Simulation summary

PbSnS2 [P21/c, #14], 2D sheet, 1L by HISS => calculated energy band gap 2.49 eV; vs observed: bulk PbSnS2 (Pnma): optical gap 1.05 eV
La3Pt2NiZnSn2 [Amm2, #38], (010) facet, 12.9 Å thin film by HSEsol => calculated energy band gap 0.00 eV
ScZrAl [I4mm, #107], (100) facet, 11.0 Å thin film by DFT-HSE06 => calculated energy band gap 0.00 eV
ordered MgSi0.5Ge0.5O3 [C2/m, #12] by DFT (LDA) => calculated energy band gap 3.58 eV